SevenNet-l3i5+D3(BJ) (machine-learned potential) run on Sc2TiGeO7 (Cmc21) finished: lowest Γ-point phonon frequency excluding acoustic modes (imaginary reported as negative) = 39.93 cm⁻¹
MACE-MPA-0 (machine-learned potential) run on hcp Au (P63/mmc), +3.6% shear strain between [1-100] and [0001] finished: lowest Γ-point phonon frequency excluding acoustic modes (imaginary reported as negative) = 37.15 cm⁻¹
PET-OMat-S (machine-learned potential) run on ordered K0.5Na0.5H (P4/mmm) finished: lowest Γ-point phonon frequency excluding acoustic modes (imaginary reported as negative) = -96.42 cm⁻¹
PET-MAD-S 1.6 (machine-learned potential) run on ordered Zr0.25Ti1.75N (Amm2), [001] axis strained uniaxially by -1% finished: lowest Γ-point phonon frequency excluding acoustic modes (imaginary reported as negative) = 120.6 cm⁻¹